{"formula": "NaLaZr2O6", "sg": "No. 44", "xc": "MACE-MPA-0+D3(BJ) (machine-learned potential)", "energy relative to the I-42m structure [meV/atom]": -20.05}